Simulation summary

## rhombohedral CHfTi in R3m, +0.5% isotropic strain within the (0001) plane
GGA-PBE results
density of states within about 0.2 eV of the Fermi level: 0.618 states/eV per atom
mean Fermi velocity: 3.140 10⁵ m/s
energy relative to the unstrained cell: 0.738 meV/atom
mean in-plane stress, positive in tension: 1.665 GPa

## orthorhombic NbO4Ta in Cmmm
GGA-PBE results
density of states within about 0.2 eV of the Fermi level: 0.519 states/eV per atom